Calculated properties

Calculations on YAl2CNO (space group R-3m) with MACE-MPA-0 (machine-learned potential) yield a lowest optical phonon frequency at Γ (imaginary shown as negative) of 88.59 1/cm.
Calculations on ZrCuGe2 (space group P4/nmm) with LDA yield a formation energy per atom of -0.55 eV atom⁻¹.
With r2SCAN, we obtain for LaGaOSeS (space group P21/m) a mean nearest-neighbour (NN) separation for sulfur of 2.233 Å and a mean nearest-neighbour (NN) separation for selenium of 2.361 Å.
Calculations on Hf2Co (space group I4/mcm) with PBEsol yield a c33 of 217.8 GPa, a c44 of 34.77 GPa and a Poisson's ratio (Voigt–Reuss–Hill average) of 0.393.